DFT results

compound; symmetry; method; density of states within about 0.2 eV of the Fermi level [states/eV per atom]
IrPdGe; P6₃/mmc; PW91; 0.584